DFT results

crystal	symmetry	method	result
rhombohedral Fe3CdO4	No. 166	PBEsol+SOC	net moment 0.00 μB/atom
tetragonal Cu3Hf4	No. 139	r²SCAN	density of states within about 0.2 eV of the Fermi level 0.559 states/eV per atom
orthorhombic CuLi7	No. 65	GGA-PBEsol	theoretical band gap 0.00 eV
rhombohedral Ga4Ni2CoCa	No. 166	AM05	density of states within about 0.2 eV of the Fermi level 0.540 states/eV per atom